Calculated properties

tin lead selenide (SnPbSe2) (No. 123)
functional: PBE0
remark: doubtful: it includes the strain energy of another functional's geometry
energy of mixing from PbSe and SnSe in the Fm-3m structure: 12.66 meV/atom

tin lead selenide (SnPb3Se4) (No. 221)
functional: DFT (PBE)
remark: doubtful: it includes the strain energy of another functional's geometry
energy of mixing from PbSe and SnSe in the Fm-3m structure: 5.005 meV/atom